DFT results

1. clean (110) facet of W, inhibitor layer of p-toluidine (bound by toluidine → C7H8N* + ½ H2), 1.48 nm² slab cell, inhibitor loading 0.7 molecules/nm²: r2SCAN+rVV10 average length of the C–W bonds anchoring the molecules to the surface 2.44 Å, average length of the N–W bonds anchoring the molecules to the surface 2.24 Å, mean Bader (QTAIM) charge of a molecule's largest adsorbed fragment -1.34 e, Δμ per cell vs. the uninhibited surface (positive for positive end outward) 0.91 e Å